Computed values

Q: What does DFT-PBEsol give for the (11-20) surface of InGeTe2 [R-3m] (8.5 Å film)?
A: The surface energy per unit area is 0.30 J m⁻².

Task: estimate the DFT-r2SCAN result for the (11-20) face of rhombohedral Sr2AsI [#166] (t_film = 4.6 Å).
Answer: surface energy per unit area 0.58 J m⁻²

Q: What does DFT-r2SCAN give for the (11-20) surface of Ba2PtSi [R3m] (6.5 Å film)?
A: The surface energy per unit area is 0.55 J m⁻².

Task: estimate the HSE12 result for the (100) surface of Sr2In2Al [C2/m] (10.4 Å film) (remark: doubtful: it includes the strain energy of another functional's geometry).
Answer: surface energy per unit area 0.90 J m⁻²

Task: estimate the SevenNet-0 (machine-learned potential) result for the (110) face of tetragonal Mg4ScRh5 [#123] (t_film = 6.6 Å).
Answer: surface energy per unit area 1.61 J m⁻²

Q: What does HSE12 give for the (110) face of tetragonal Ta4Nb4Mo [#139] (t_film = 13.8 Å) (remark: doubtful: it includes the strain energy of another functional's geometry)?
A: The surface energy per unit area is 2.46 J m⁻².

Q: What does DFT-HSE06 give for the (11-20) face of hexagonal MoRuGe [#187] (t_film = 4.2 Å) (remark: doubtful: it includes the strain energy of another functional's geometry)?
A: The surface energy per unit area is 2.33 J m⁻².

Task: estimate the DFT-HSE06 result for the (010) face of orthorhombic AgCuNiSn [#40] (t_film = 13.4 Å) (remark: doubtful: it includes the strain energy of another functional's geometry).
Answer: surface energy per unit area 0.84 J m⁻²

Q: What does r2SCAN+SOC give for the (001) face of tetragonal Ru5Pt4 [#139] (t_film = 3.8 Å) (remark: doubtful: it includes the strain energy of another functional's geometry)?
A: The surface energy per unit area is 2.63 J m⁻².

Task: estimate the mBEEF result for the (100) surface of HfTi2Al2 [P4/mbm] (14.7 Å film) (remark: doubtful: it includes the strain energy of another functional's geometry).
Answer: surface energy per unit area 2.02 J m⁻²

Task: estimate the DFT-PBEsol result for the (110) surface of TiVZn4 [P4/mmm] (3.8 Å film).
Answer: surface energy per unit area 1.63 J m⁻²

Q: What does DFT-PBEsol give for the (11-20) face of rhombohedral ZrV3C4 [#166] (t_film = 4.5 Å)?
A: The surface energy per unit area is 3.29 J m⁻².

Task: estimate the DFT-HSE06 result for the (010) face of orthorhombic ordered Mg0.5Zn0.5Se [#26] (t_film = 14.2 Å).
Answer: surface energy per unit area 0.44 J m⁻²

Q: What does vdW-DF-C09 give for the (100) face of monoclinic Pd2Au2Ag3 [#12] (t_film = 8.8 Å) (remark: doubtful: it includes the strain energy of another functional's geometry)?
A: The surface energy per unit area is 1.90 J m⁻².

Task: estimate the AM05 result for the (001) face of cubic V3Zn2N [#213] (t_film = 9.7 Å) (remark: doubtful: it includes the strain energy of another functional's geometry).
Answer: surface energy per unit area 3.37 J m⁻²

Q: What does mBEEF give for the (110) face of cubic Y2CuGa [#225] (t_film = 4.9 Å) (remark: doubtful: it includes the strain energy of another functional's geometry)?
A: The surface energy per unit area is 1.10 J m⁻².

Task: estimate the PET-OMat-S (machine-learned potential) result for the (100) face of tetragonal CaPd2InGa [#129] (t_film = 6.5 Å).
Answer: surface energy per unit area 0.80 J m⁻²

Task: estimate the DFT-PBEsol result for the (100) face of monoclinic Sc5HfN4 [#12] (t_film = 13.4 Å).
Answer: surface energy per unit area 1.24 J m⁻²

Q: What does DFT-HSE06 give for the (100) face of tetragonal Ti2NbZn [#139] (t_film = 3.9 Å) (remark: doubtful: it includes the strain energy of another functional's geometry)?
A: The surface energy per unit area is 1.83 J m⁻².

Q: What does DFT-PBEsol give for the (110) face of tetragonal WCo2Al [#123] (t_film = 9.6 Å)?
A: The surface energy per unit area is 3.04 J m⁻².

Task: estimate the DFT (LDA) result for the (0001) face of trigonal Ru2Co [#164] (t_film = 12.6 Å) (remark: doubtful).
Answer: surface energy per unit area 2.95 J m⁻²

Task: estimate the DFT-PBEsol result for the (110) face of tetragonal MgCo5Ga4 [#123] (t_film = 4.1 Å).
Answer: surface energy per unit area 1.62 J m⁻²

Task: estimate the vdW-DF-C09 result for the (110) face of tetragonal CdGeN2 [#122] (t_film = 5.2 Å) (remark: doubtful: it includes the strain energy of another functional's geometry).
Answer: surface energy per unit area 1.87 J m⁻²

Task: estimate the HISS result for the (11-20) face of hexagonal Au2CuSn3 [#182] (t_film = 11.1 Å) (remark: doubtful: it includes the strain energy of another functional's geometry).
Answer: surface energy per unit area 0.73 J m⁻²

Task: estimate the PET-MAD-S 1.6 (machine-learned potential) result for the (001) face of monoclinic CuI2Br [#11] (t_film = 10.3 Å).
Answer: surface energy per unit area 0.17 J m⁻²

Q: What does DFT-HSE06 give for the (11-20) face of rhombohedral Y4PtZn2Al [#166] (t_film = 5.0 Å) (remark: doubtful: it includes the strain energy of another functional's geometry)?
A: The surface energy per unit area is 1.09 J m⁻².

Task: estimate the PET-MAD-S 1.6 (machine-learned potential) result for the (010) face of orthorhombic TaNiP [#62] (t_film = 7.1 Å).
Answer: surface energy per unit area 2.28 J m⁻²

Task: estimate the DFT-HSE06 result for the (11-20) face of hexagonal NbInS2 [#187] (t_film = 4.9 Å) (remark: doubtful: it includes the strain energy of another functional's geometry).
Answer: surface energy per unit area 1.11 J m⁻²

Task: estimate the MS1 result for the (110) face of tetragonal TiNi4 [#87] (t_film = 11.9 Å) (remark: doubtful: it includes the strain energy of another functional's geometry).
Answer: surface energy per unit area 2.66 J m⁻²

Q: What does PET-MAD-S 1.6 (machine-learned potential) give for the (11-20) face of rhombohedral SrGeF6 [#166] (t_film = 3.6 Å)?
A: The surface energy per unit area is 0.32 J m⁻².

Task: estimate the PET-OMAD-S (machine-learned potential) result for the (110) face of tetragonal ordered W0.5Mo0.5GeSi [#123] (t_film = 9.2 Å).
Answer: surface energy per unit area 1.91 J m⁻²

Q: What does DFT-HSE06 give for the (110) face of tetragonal MnNi2Ga3 [#123] (t_film = 7.7 Å) (remark: doubtful: it includes the strain energy of another functional's geometry)?
A: The surface energy per unit area is 1.12 J m⁻².